First-principles data

HSE06 on r²SCAN geometries gives an O atom (neighbours Zn at 1.82 Å (which has 3 O), Zn at 1.87 Å (3 O), Zn at 1.88 Å (4 O); 3.6 Å from the defect) at an O vacancy (charge +1; the missing O was bonded to 1 Ga and 3 Zn; nearest metals Zn at 1.7 Å, Zn at 1.9 Å, Zn at 2.2 Å, Zn at 2.9 Å and Ga at 2.9 Å) in amorphous In-Ga-Zn oxide (In:Ga:Zn = 1:3:6) (remark: not checked against measurements; a learned potential made the glass; this form is never the stable one in HSE06) an A$_{iso}$(¹⁷O) of -20.6 MHz, a principal value of A(¹⁷O) with the smallest magnitude of -14.4 MHz, a ¹⁷O hyperfine coupling A$_{yy}$ (intermediate-magnitude principal value) of -14.4 MHz and a largest-magnitude principal value of the ¹⁷O hyperfine tensor of -32.9 MHz.

r²SCAN gives an O atom (neighbours Zn at 1.93 Å (which has 3 O), In at 2.04 Å (5 O), In at 2.09 Å (5 O); 3.02 Å from the defect) at an O vacancy (charge +1; the missing O was bonded to 1 In and 3 Zn; nearest metals Zn at 1.5 Å, Zn at 2.1 Å, In at 2.5 Å, Zn at 3.5 Å and Ga at 3.6 Å) in amorphous In-Ga-Zn-O (In:Ga:Zn = 2:1:2) (remark: not checked against measurements; a learned potential made the glass; it may ionize in a larger cell; this form is never the stable one in HSE06) an A$_{iso}$(¹⁷O) of -29.3 MHz, a principal value of A(¹⁷O) with the smallest magnitude of -22.1 MHz, a ¹⁷O hyperfine coupling A$_{yy}$ (intermediate-magnitude principal value) of -22.6 MHz and a largest-magnitude principal value of the ¹⁷O hyperfine tensor of -43.2 MHz.

LAK on r²SCAN geometries gives an O atom (neighbours Ga at 1.96 Å (which has 3 O), Ga at 2.00 Å (5 O), Zn at 2.04 Å (4 O), In at 2.30 Å (5 O); 2.87 Å from the defect) at an O vacancy (charge +1; the missing O was bonded to 1 In, 2 Ga and 1 Zn; nearest metals Ga at 2.0 Å, In at 2.4 Å, Ga at 2.5 Å, Ga at 2.8 Å and Zn at 2.9 Å) in a-InGaZnO$_{4}$ (remark: not checked against measurements; a learned potential made the glass; it may ionize in a larger cell; this form is never the stable one in HSE06) an A$_{iso}$(¹⁷O) of -96.0 MHz, a principal value of A(¹⁷O) with the smallest magnitude of -87.0 MHz, a ¹⁷O hyperfine coupling A$_{yy}$ (intermediate-magnitude principal value) of -87.0 MHz and a largest-magnitude principal value of the ¹⁷O hyperfine tensor of -115 MHz.

HSE06 on r²SCAN geometries predicts that an O atom (neighbours In at 2.19 Å (which has 4 O), In at 2.21 Å (5 O), In at 2.26 Å (6 O), In at 2.35 Å (4 O); 2.92 Å from the defect) at an O vacancy (charge +1; the missing O was bonded to 1 In, 1 Ga and 1 Zn; nearest metals In at 1.5 Å, Zn at 2.1 Å, Zn at 2.8 Å, Ga at 3.2 Å and Ga at 3.4 Å) in amorphous In-Ga-Zn-O (In:Ga:Zn = 4:2:3) (remark: not checked against measurements; a learned potential made the glass; this form is never the stable one in HSE06) has an A$_{iso}$(¹⁷O) of -78.2 MHz, a principal value of A(¹⁷O) with the smallest magnitude of -67.5 MHz, a ¹⁷O hyperfine coupling A$_{yy}$ (intermediate-magnitude principal value) of -67.6 MHz and a largest-magnitude principal value of the ¹⁷O hyperfine tensor of -99.4 MHz.

HSE06 on r²SCAN geometries gives an O atom (neighbours Ga at 1.86 Å (which has 3 O), Zn at 1.88 Å (3 O), Zn at 2.01 Å (4 O), In at 2.60 Å (6 O); 2.75 Å from the defect) at an O vacancy (charge +1; the missing O was bonded to 1 In, 1 Ga and 1 Zn; nearest metals Zn at 1.7 Å, Ga at 1.9 Å, In at 2.7 Å, Zn at 3.3 Å and Zn at 3.3 Å) in amorphous In-Ga-Zn-O (In:Ga:Zn = 5:1:6) (remark: not checked against measurements; a learned potential made the glass; it may ionize in a larger cell; this form is never the stable one in HSE06) an A$_{iso}$(¹⁷O) of -40.3 MHz, a principal value of A(¹⁷O) with the smallest magnitude of -30.2 MHz, a ¹⁷O hyperfine coupling A$_{yy}$ (intermediate-magnitude principal value) of -30.6 MHz and a largest-magnitude principal value of the ¹⁷O hyperfine tensor of -60.1 MHz.

LAK on r²SCAN geometries gives an O atom (neighbours Zn at 1.93 Å (which has 4 O), Zn at 2.05 Å (4 O), In at 2.07 Å (4 O), Zn at 2.39 Å (5 O); 2.74 Å from the defect) at interstitial H (charge 0; as H on metal; nearest metals In at 2.2 Å, Ga at 2.7 Å, Ga at 2.9 Å, Zn at 3.0 Å and Zn at 3.0 Å) in amorphous In-Ga-Zn oxide (In:Ga:Zn = 1:3:2) (remark: a learned potential made the glass; this form is never the stable one in HSE06) an A$_{iso}$(¹⁷O) of -10.6 MHz, a principal value of A(¹⁷O) with the smallest magnitude of 1.4 MHz, a ¹⁷O hyperfine coupling A$_{yy}$ (intermediate-magnitude principal value) of 1.5 MHz and a largest-magnitude principal value of the ¹⁷O hyperfine tensor of -34.6 MHz.

r²SCAN gives an O atom (neighbours Ga at 1.90 Å (which has 4 O), Ga at 1.91 Å (4 O), Ga at 1.94 Å (3 O); 5.8 Å from the defect) at an O vacancy holding one H (charge 0; as H on metal; the missing O was bonded to 1 Ga and 3 Zn; nearest metals Zn at 2.0 Å, Zn at 2.0 Å, Ga at 2.0 Å, Zn at 2.1 Å and Zn at 3.6 Å) in amorphous gallium zinc oxide with an atomic Ga:Zn ratio of 1:1 (remark: not checked against measurements; a learned potential made the glass; this form is never the stable one in HSE06) an A$_{iso}$(¹⁷O) of -75.2 MHz, a principal value of A(¹⁷O) with the smallest magnitude of -67.5 MHz, a ¹⁷O hyperfine coupling A$_{yy}$ (intermediate-magnitude principal value) of -67.6 MHz and a largest-magnitude principal value of the ¹⁷O hyperfine tensor of -90.7 MHz.

r²SCAN gives an O atom (neighbours Ga at 1.84 Å (which has 3 O), Ga at 1.92 Å (4 O), In at 2.12 Å (6 O); 2.73 Å from the defect) at an O vacancy (charge +1; the missing O was bonded to 3 In and 1 Ga; nearest metals Ga at 1.8 Å, In at 2.3 Å, In at 2.6 Å, In at 2.7 Å and In at 3.7 Å) in amorphous In-Ga-Zn-O (In:Ga:Zn = 3:2:1) (remark: not checked against measurements; a learned potential made the glass; this form is never the stable one in HSE06) an A$_{iso}$(¹⁷O) of -71.0 MHz, a principal value of A(¹⁷O) with the smallest magnitude of -61.5 MHz, a ¹⁷O hyperfine coupling A$_{yy}$ (intermediate-magnitude principal value) of -62.0 MHz and a largest-magnitude principal value of the ¹⁷O hyperfine tensor of -89.6 MHz.

LAK on r²SCAN geometries gives an O atom (neighbours Ga at 1.88 Å (which has 3 O), Zn at 2.06 Å (4 O), Zn at 2.09 Å (4 O), In at 2.30 Å (5 O); 2.35 Å from the defect) at an O vacancy (charge +1; the missing O was bonded to 1 In, 1 Ga and 1 Zn; nearest metals Ga at 1.7 Å, In at 1.9 Å, Zn at 2.0 Å, Ga at 3.2 Å and Zn at 3.5 Å) in amorphous In-Ga-Zn-O (In:Ga:Zn = 2:1:1) (remark: not checked against measurements; a learned potential made the glass; this form is never the stable one in HSE06) an A$_{iso}$(¹⁷O) of -67.9 MHz, a principal value of A(¹⁷O) with the smallest magnitude of -55.2 MHz, a ¹⁷O hyperfine coupling A$_{yy}$ (intermediate-magnitude principal value) of -55.6 MHz and a largest-magnitude principal value of the ¹⁷O hyperfine tensor of -93.0 MHz.

r²SCAN predicts that an O atom (neighbours Ga at 1.81 Å (which has 3 O), In at 2.09 Å (6 O), In at 2.20 Å (6 O); 3.06 Å from the defect) at an O vacancy (charge +1; the missing O was bonded to 1 In and 2 Ga; nearest metals Ga at 1.6 Å, Ga at 1.7 Å, In at 2.6 Å, Ga at 3.3 Å and In at 3.7 Å) in amorphous indium gallium oxide with an atomic In:Ga ratio of 1:5 (remark: not checked against measurements; a learned potential made the glass; this form is never the stable one in HSE06) has an A$_{iso}$(¹⁷O) of -26.1 MHz, a principal value of A(¹⁷O) with the smallest magnitude of -16.6 MHz, a ¹⁷O hyperfine coupling A$_{yy}$ (intermediate-magnitude principal value) of -17.3 MHz and a largest-magnitude principal value of the ¹⁷O hyperfine tensor of -44.4 MHz.

r²SCAN gives an O atom (neighbours Zn at 1.96 Å (which has 4 O), Zn at 1.98 Å (4 O), Zn at 1.99 Å (3 O), Zn at 2.09 Å (4 O); 3.19 Å from the defect) at an O vacancy holding one H (charge 0; as H on metal; the missing O was bonded to 5 Zn; nearest metals Zn at 2.0 Å, Zn at 2.2 Å, Zn at 2.2 Å, Zn at 2.4 Å and Zn at 2.4 Å) in amorphous gallium zinc oxide with an atomic Ga:Zn ratio of 1:5 (remark: not checked against measurements; a learned potential made the glass; it may ionize in a larger cell; this form is never the stable one in HSE06) an A$_{iso}$(¹⁷O) of -43.4 MHz, a principal value of A(¹⁷O) with the smallest magnitude of -38.0 MHz, a ¹⁷O hyperfine coupling A$_{yy}$ (intermediate-magnitude principal value) of -38.2 MHz and a largest-magnitude principal value of the ¹⁷O hyperfine tensor of -54.0 MHz.

r²SCAN predicts that an O atom (neighbours Zn at 1.97 Å (which has 4 O), In at 2.15 Å (5 O), In at 2.19 Å (5 O), In at 2.34 Å (6 O); 2.63 Å from the defect) at an O vacancy holding two H (charge +1; as two H on metals; the missing O was bonded to 4 In and 1 Zn; nearest metals Zn at 1.9 Å, In at 2.4 Å, In at 2.6 Å, In at 2.8 Å and In at 2.8 Å) in amorphous indium zinc oxide with an atomic In:Zn ratio of 5:1 (remark: a learned potential made the glass; the structure isn't a minimum in HSE06; this form is never the stable one in HSE06) has an A$_{iso}$(¹⁷O) of -16.3 MHz, a principal value of A(¹⁷O) with the smallest magnitude of -5.5 MHz, a ¹⁷O hyperfine coupling A$_{yy}$ (intermediate-magnitude principal value) of -5.6 MHz and a largest-magnitude principal value of the ¹⁷O hyperfine tensor of -37.9 MHz.

HSE06 on r²SCAN geometries gives an O atom (neighbours Ga at 1.81 Å (which has 3 O), Zn at 1.98 Å (4 O), In at 2.12 Å (5 O); 2.99 Å from the defect) at an O vacancy (charge +1; the missing O was bonded to 1 In, 2 Ga and 1 Zn; nearest metals Ga at 1.8 Å, In at 1.9 Å, Ga at 2.1 Å, Zn at 2.5 Å and Zn at 3.5 Å) in amorphous In-Ga-Zn-O (In:Ga:Zn = 1:2:1) (remark: not checked against measurements; a learned potential made the glass; this form is never the stable one in HSE06) an A$_{iso}$(¹⁷O) of -35.5 MHz, a principal value of A(¹⁷O) with the smallest magnitude of -21.9 MHz, a ¹⁷O hyperfine coupling A$_{yy}$ (intermediate-magnitude principal value) of -22.3 MHz and a largest-magnitude principal value of the ¹⁷O hyperfine tensor of -62.4 MHz.

r²SCAN gives an O atom (neighbours Zn at 2.00 Å (which has 4 O), In at 2.19 Å (6 O), In at 2.23 Å (4 O), In at 2.25 Å (6 O); 3.45 Å from the defect) at an O vacancy (charge +1; the missing O was bonded to 1 In, 1 Ga and 1 Zn; nearest metals In at 1.9 Å, Zn at 2.3 Å, Ga at 2.6 Å, In at 3.0 Å and In at 3.2 Å) in amorphous In-Ga-Zn-O (In:Ga:Zn = 2:3:1) (remark: not checked against measurements; a learned potential made the glass; this form is never the stable one in HSE06) an A$_{iso}$(¹⁷O) of -53.3 MHz, a principal value of A(¹⁷O) with the smallest magnitude of -45.4 MHz, a ¹⁷O hyperfine coupling A$_{yy}$ (intermediate-magnitude principal value) of -45.5 MHz and a largest-magnitude principal value of the ¹⁷O hyperfine tensor of -69.2 MHz.

r²SCAN gives an O atom (neighbours Zn at 1.98 Å (which has 3 O), Zn at 1.99 Å (5 O), Zn at 2.00 Å (5 O), Zn at 2.01 Å (4 O); 2.72 Å from the defect) at an O vacancy holding two H (charge +1; as two H on metals; the missing O was bonded to 1 In and 3 Zn; nearest metals Zn at 1.9 Å, Zn at 2.1 Å, Zn at 2.2 Å, In at 2.4 Å and Zn at 3.0 Å) in amorphous indium zinc oxide with an atomic In:Zn ratio of 1:3 (remark: a learned potential made the glass; the structure isn't a minimum in HSE06; this form is never the stable one in HSE06) an A$_{iso}$(¹⁷O) of -10.4 MHz, a principal value of A(¹⁷O) with the smallest magnitude of 1.2 MHz, a ¹⁷O hyperfine coupling A$_{yy}$ (intermediate-magnitude principal value) of 1.3 MHz and a largest-magnitude principal value of the ¹⁷O hyperfine tensor of -33.6 MHz.

LAK on r²SCAN geometries gives an O atom (neighbours Zn at 1.93 Å (which has 4 O), Zn at 1.93 Å (4 O), Zn at 1.94 Å (3 O); 2.42 Å from the defect) at interstitial H (charge 0; as H on metal; nearest metals Zn at 1.8 Å, Zn at 1.8 Å, Ga at 3.1 Å, In at 3.1 Å and Zn at 3.2 Å) in amorphous In-Ga-Zn-O (In:Ga:Zn = 1:1:4) (remark: a learned potential made the glass; the structure isn't a minimum in HSE06; this form is never the stable one in HSE06) an A$_{iso}$(¹⁷O) of -45.6 MHz, a principal value of A(¹⁷O) with the smallest magnitude of -18.6 MHz, a ¹⁷O hyperfine coupling A$_{yy}$ (intermediate-magnitude principal value) of -18.9 MHz and a largest-magnitude principal value of the ¹⁷O hyperfine tensor of -99.3 MHz.

HSE06 on r²SCAN geometries predicts that an O atom (neighbours Ga at 1.89 Å (which has 5 O), In at 2.13 Å (5 O), In at 2.21 Å (6 O); 2.94 Å from the defect) at an O vacancy (charge +1; the missing O was bonded to 3 In and 1 Ga; nearest metals Ga at 1.8 Å, In at 2.3 Å, In at 2.6 Å, In at 2.7 Å and Ga at 3.6 Å) in amorphous indium gallium oxide with an atomic In:Ga ratio of 1:1 (remark: not checked against measurements; a learned potential made the glass; this form is never the stable one in HSE06) has an A$_{iso}$(¹⁷O) of -53.8 MHz, a principal value of A(¹⁷O) with the smallest magnitude of -43.6 MHz, a ¹⁷O hyperfine coupling A$_{yy}$ (intermediate-magnitude principal value) of -44.6 MHz and a largest-magnitude principal value of the ¹⁷O hyperfine tensor of -73.3 MHz.

r²SCAN gives an O atom (neighbours Ga at 1.88 Å (which has 4 O), Ga at 1.90 Å (5 O), Zn at 2.03 Å (5 O); H at 2.10 Å; 2.1 Å from the defect) at interstitial H (charge 0; as H on metal; nearest metals Zn at 1.7 Å, Ga at 1.9 Å, In at 2.9 Å, Ga at 3.1 Å and In at 3.1 Å) in amorphous In-Ga-Zn oxide (In:Ga:Zn = 2:2:1) (remark: a learned potential made the glass; the structure isn't a minimum in HSE06; this form is never the stable one in HSE06) an A$_{iso}$(¹⁷O) of -51.0 MHz, a principal value of A(¹⁷O) with the smallest magnitude of -24.0 MHz, a ¹⁷O hyperfine coupling A$_{yy}$ (intermediate-magnitude principal value) of -25.0 MHz and a largest-magnitude principal value of the ¹⁷O hyperfine tensor of -105 MHz.

r²SCAN gives an O atom (neighbours Ga at 1.85 Å (which has 4 O), Ga at 1.89 Å (5 O), Zn at 1.97 Å (4 O); H at 2.25 Å; 2.25 Å from the defect) at interstitial H (charge 0; as H on metal; nearest metals Zn at 1.8 Å, Zn at 2.3 Å, Zn at 2.4 Å, Ga at 2.7 Å and Ga at 2.8 Å) in amorphous Ga-Zn oxide (Ga:Zn = 1:2) (remark: a learned potential made the glass; the structure isn't a minimum in HSE06; this form is never the stable one in HSE06) an A$_{iso}$(¹⁷O) of -32.9 MHz, a principal value of A(¹⁷O) with the smallest magnitude of -17.6 MHz, a ¹⁷O hyperfine coupling A$_{yy}$ (intermediate-magnitude principal value) of -17.9 MHz and a largest-magnitude principal value of the ¹⁷O hyperfine tensor of -63.1 MHz.

LAK on r²SCAN geometries gives an O atom (neighbours Ga at 1.86 Å (which has 3 O), Ga at 1.88 Å (4 O), In at 2.25 Å (6 O); 2.88 Å from the defect) at an O vacancy (charge +1; the missing O was bonded to 1 In and 2 Ga; nearest metals Ga at 1.8 Å, Ga at 1.9 Å, In at 2.0 Å, Ga at 3.0 Å and Ga at 3.3 Å) in amorphous indium gallium oxide with an atomic In:Ga ratio of 1:2 (remark: not checked against measurements; a learned potential made the glass; this form is never the stable one in HSE06) an A$_{iso}$(¹⁷O) of -61.0 MHz, a principal value of A(¹⁷O) with the smallest magnitude of -51.1 MHz, a ¹⁷O hyperfine coupling A$_{yy}$ (intermediate-magnitude principal value) of -51.5 MHz and a largest-magnitude principal value of the ¹⁷O hyperfine tensor of -80.3 MHz.

LAK on r²SCAN geometries predicts that an O atom (neighbours Zn at 1.95 Å (which has 4 O), Zn at 2.00 Å (4 O), In at 2.14 Å (3 O), In at 2.25 Å (6 O); 3.32 Å from the defect) at an O vacancy (charge +1; the missing O was bonded to 1 In, 1 Ga and 2 Zn; nearest metals In at 1.8 Å, Zn at 2.2 Å, Zn at 2.6 Å, Ga at 3.0 Å and Ga at 3.6 Å) in amorphous In-Ga-Zn-O (In:Ga:Zn = 3:1:2) (remark: not checked against measurements; a learned potential made the glass; this form is never the stable one in HSE06) has an A$_{iso}$(¹⁷O) of -44.8 MHz, a principal value of A(¹⁷O) with the smallest magnitude of -35.0 MHz, a ¹⁷O hyperfine coupling A$_{yy}$ (intermediate-magnitude principal value) of -35.2 MHz and a largest-magnitude principal value of the ¹⁷O hyperfine tensor of -64.1 MHz.

HSE06 on r²SCAN geometries predicts that an O atom (neighbours Ga at 1.87 Å (which has 3 O), Zn at 1.90 Å (3 O), In at 2.11 Å (5 O); 2.89 Å from the defect) at an O vacancy (charge +1; the missing O was bonded to 2 In, 1 Ga and 1 Zn; nearest metals Ga at 1.9 Å, In at 2.1 Å, Zn at 2.5 Å, In at 2.7 Å and Ga at 3.0 Å) in amorphous In-Ga-Zn-O (In:Ga:Zn = 1:1:2) (remark: not checked against measurements; a learned potential made the glass; this form is never the stable one in HSE06) has an A$_{iso}$(¹⁷O) of -52.3 MHz, a principal value of A(¹⁷O) with the smallest magnitude of -44.2 MHz, a ¹⁷O hyperfine coupling A$_{yy}$ (intermediate-magnitude principal value) of -44.6 MHz and a largest-magnitude principal value of the ¹⁷O hyperfine tensor of -68.3 MHz.

r²SCAN predicts that an O atom (neighbours In at 2.05 Å (which has 5 O), In at 2.07 Å (5 O), In at 2.23 Å (6 O); 2.62 Å from the defect) at an O vacancy (charge +1; the missing O was bonded to 3 In and 1 Zn; nearest metals Zn at 1.9 Å, In at 2.1 Å, In at 2.6 Å, In at 2.6 Å and In at 3.2 Å) in amorphous In-Ga-Zn-O (In:Ga:Zn = 2:1:3) (remark: not checked against measurements; a learned potential made the glass; it may ionize in a larger cell; this form is never the stable one in HSE06) has an A$_{iso}$(¹⁷O) of -24.0 MHz, a principal value of A(¹⁷O) with the smallest magnitude of -10.9 MHz, a ¹⁷O hyperfine coupling A$_{yy}$ (intermediate-magnitude principal value) of -11.2 MHz and a largest-magnitude principal value of the ¹⁷O hyperfine tensor of -49.8 MHz.

LAK on r²SCAN geometries predicts that an O atom (neighbours In at 2.07 Å (which has 3 O), In at 2.09 Å (4 O), In at 2.20 Å (6 O); 2.14 Å from the defect) at an O vacancy (charge +1; the missing O was bonded to 2 In and 2 Zn; nearest metals In at 1.8 Å, Zn at 2.3 Å, Zn at 2.6 Å, In at 2.6 Å and Zn at 3.3 Å) in amorphous indium zinc oxide with an atomic In:Zn ratio of 2:1 (remark: not checked against measurements; a learned potential made the glass; it may ionize in a larger cell; this form is never the stable one in HSE06) has an A$_{iso}$(¹⁷O) of -68.0 MHz, a principal value of A(¹⁷O) with the smallest magnitude of -53.0 MHz, a ¹⁷O hyperfine coupling A$_{yy}$ (intermediate-magnitude principal value) of -54.0 MHz and a largest-magnitude principal value of the ¹⁷O hyperfine tensor of -98.0 MHz.